Simulation summary

HgCr2S4 (Fd-3m) by r²SCAN and HSE06 => largest ωLO among the polar modes 376 cm⁻¹